DFT results

r²SCAN+U predicts that F$_{6}$K$_{2}$NiPd (P4/mmm, no. 123) has a crystal density of 4.18 g/cm³ and an energy relative to competing phases of 13 meV per atom.
r²SCAN gives O$_{3}$SrTi (Ima2, no. 46) a formation energy per atom of -3.45 eV atom⁻¹. In experiments on O3SrTi (Pm-3m), the formation enthalpy is -400.9 kcal/mol (298 K).
r²SCAN predicts that FeO$_{3}$Sm (R3c, no. 161) (remark: 4f moments left out) has a maximum atomic magnetic moment μ$_{max}$ of 3.77 μB, a μ$_{0M}$ of 0.00 T and an energy by which FM order is favored over the best competing order of -315 meV per magnetic atom. In experiments on FeO3Sm (orthorhombically distorted perovskite, Pnma), the saturation magnetisation is 0.00839 T.
r²SCAN+U+rVV10 gives Br$_{4}$CrMn (P2$_{1}$2$_{1}$2, no. 18) a mean atomic volume of 26.3 Å³ per atom.